Task: estimate the r²SCAN + Boltzmann transport with a constant mean free path result for orthorhombic Lu6Ni2Ga (Immm, orthorhombic) (structure optimized with r2SCAN, axes chosen so that c > b > a) (remark: not checked against measurements).
Answer: transverse Lorentz-force magnetoresistance Δρ/ρ (mean over three axes, B × MFP = 100 T nm) 4.4 %, transverse Lorentz-force magnetoresistance Δρ/ρ (mean over three axes, B × MFP = 1000 T nm) 100 %, orbital magnetoresistance with field parallel to current (average of three axes, B times mean free path = 100 T nm) 2.2 % and orbital magnetoresistance with field parallel to current (average of three axes, B times mean free path = 1000 T nm) 34 %

Q: What does r²SCAN + Boltzmann transport with a constant mean free path give for cubic PtSbS (P2_13, cubic) (structure optimized with r2SCAN) (remark: not checked against measurements)?
A: The transverse Lorentz-force magnetoresistance Δρ/ρ (mean over three axes, B × MFP = 100 T nm) is 1.8 %, the transverse Lorentz-force magnetoresistance Δρ/ρ (mean over three axes, B × MFP = 1000 T nm) is 58 %, the orbital magnetoresistance with field parallel to current (average of three axes, B times mean free path = 100 T nm) is 0.59 % and the orbital magnetoresistance with field parallel to current (average of three axes, B times mean free path = 1000 T nm) is 15 %.

Q: What does LAK + Boltzmann transport with a constant mean free path give for monoclinic PdBi (P2_1/c, monoclinic) (r2SCAN-optimized geometry with lattice parameters a < c < b) (remark: not checked against measurements)?
A: The transverse Lorentz-force magnetoresistance Δρ/ρ (mean over three axes, B × MFP = 100 T nm) is 3.5 %, the transverse Lorentz-force magnetoresistance Δρ/ρ (mean over three axes, B × MFP = 1000 T nm) is 61 %, the orbital magnetoresistance with field parallel to current (average of three axes, B times mean free path = 100 T nm) is 2.0 % and the orbital magnetoresistance with field parallel to current (average of three axes, B times mean free path = 1000 T nm) is 33 %.

Q: What does PBEsol + Boltzmann transport with a constant mean free path give for Heusler Cu2TiAl (structure optimized with r2SCAN) (remark: not checked against measurements)?
A: The transverse Lorentz-force magnetoresistance Δρ/ρ (mean over three axes, B × MFP = 100 T nm) is 0.17 %, the transverse Lorentz-force magnetoresistance Δρ/ρ (mean over three axes, B × MFP = 1000 T nm) is 9.7 %, the orbital magnetoresistance with field parallel to current (average of three axes, B times mean free path = 100 T nm) is 0.26 % and the orbital magnetoresistance with field parallel to current (average of three axes, B times mean free path = 1000 T nm) is 14 %.